formula	symmetry	method	remark	result	lab value
ordered Mg0.5Cd2.5Y4Ag	I4/mmm	r²SCAN	-	density 6.127 g/cm³; mean distance to the nearest neighbour 3.187 Å; lattice constant a 5.236 Å; lattice constant c 29.92 Å; mean distance from Mg to its 8 nearest neighbours 3.254 Å; mean distance from Cd to its 8 nearest neighbours 3.236 Å	-
intermetallic TiNi	Cmcm	r²SCAN	-	density 6.573 g/cm³; mean distance to the nearest neighbour 2.522 Å; lattice constant a 2.888 Å; lattice constant b 18.50 Å; lattice constant c 4.032 Å; mean distance from Ni to its 11 nearest neighbours 2.623 Å	TiNi (phase not stated): density = 6.45 g/cm³ (55-Nitinol, near-equiatomic)
Nb5CrW4	Cm	r²SCAN	-	density 12.64 g/cm³; mean distance to the nearest neighbour 2.720 Å; lattice constant a 13.26 Å; lattice constant b 4.522 Å; lattice constant c 5.541 Å; β of the conventional cell 98.03 °	-
Cs2Rb2Ag3AuS2Se2	P1	HSE06	doubtful: the cells may differ in a second way, such as a distortion that only some of them made, so their differences needn't come from the stated change	density 4.169 g/cm³	-
strontium aluminum arsenide (Sr3Al2As4)	C2/m	r²SCAN	-	density 4.169 g/cm³; mean distance to the nearest neighbour 2.635 Å; lattice constant a 14.28 Å; lattice constant b 4.223 Å; β of the conventional cell 126.5 °; mean distance from Al to its 4 nearest neighbours 2.534 Å	Sr3Al2As4 (monoclinic, C2/c): density = 4.259 g/cm³ (200 K, from X-ray cell)
intermetallic HfTa3	P4/mmm	r²SCAN	-	density 15.85 g/cm³; mean distance to the nearest neighbour 2.906 Å; mean distance from Ta to its 8 nearest neighbours 2.906 Å; mean distance from Hf to its 8 nearest neighbours 2.906 Å	-
AgSbH5F	I4mm	r²SCAN	-	density 3.871 g/cm³; mean distance to the nearest neighbour 1.857 Å; lattice constant a 5.179 Å; lattice constant c 8.112 Å; mean distance from F to its nearest neighbour 2.036 Å; mean distance from H to its nearest neighbour 1.829 Å	-
Y6IrRhO14	C2	PBEsol	-	density 6.278 g/cm³; mean distance to the nearest neighbour 2.075 Å; lattice constant a 10.37 Å; lattice constant b 7.345 Å; lattice constant c 7.314 Å; β of the conventional cell 90.27 °	-